| compound | system | theory | remark | result |
|---|---|---|---|---|
| a Ga vacancy near the interface of SiO2 on the polar faces of GaN | 6.0 Å into the GaN from interface 1, the Ga face, (0001), of GaN against SiO2, at a site bonded to 4 N | HISS | one site in one model; the defect moves or rebonds away from this site; not converged with the cell's size; an unsure charge correction; the same calculation in HSE06 missed its lab check | thermodynamic charge transition level ε(+4/+3) referenced to the GaN valence band maximum 0.62 eV; thermodynamic charge transition level ε(+3/0) referenced to the GaN valence band maximum 1.34 eV |
| V_N–H pair near the Si₃N₄/GaN heterointerface on the polar faces | 1.5 Å from the Ga-face GaN (0001) interface (interface 1) into the amorphous Si₃N₄ | HSE06 | one site in one model; a metastable level; the passivant doesn't stay bonded at the defect; the defect moves or rebonds away from this site; this method missed its lab check | thermodynamic charge transition level ε(+2/+1) referenced to the GaN valence band maximum 2.25 eV |